DFT results

Formula; Symmetry; Method; Result
Be2MgN2; P-3m1; r²SCAN; "conduction-band density-of-states effective mass 2.2 m_e; CB effective density of states at 300 K 8.1e+19 per cm³; energy difference between the first and second conduction bands 2.07 eV; effective hole mass 1.3 m_e; mh* (DOS) 2.3 m_e; VB effective density of states at 300 K 8.8e+19 per cm³"
C3H12BN; R3m; r2SCAN+rVV10 shifted to the HSE06 gap; "refractive index in the long-wavelength limit 1.55; high-frequency dielectric constant 2.39; real part of the complex refractive index at 589 nm 1.56; long-wavelength Δn 0.014; optical anisotropy Δn (589 nm) 0.014; Abbe number 66"
HfTi3Fe2; P4/mmm; r²SCAN; "log-log slope of magnetic moment versus volume 4.36; incompressibility K 108 GPa"
CFeK2O7P; P21/m; r2SCAN+U; "occupation n_3p per K atom 6.0; K 3p-band center vs. VBM (occupied states) -11.65 eV; occupation n_3d per Fe atom 5.6; Fe 3d-band center vs. VBM (occupied states) -6.01 eV; occupation n_2p per C atom 1.4; C 2p-band center vs. VBM (occupied states) -5.66 eV"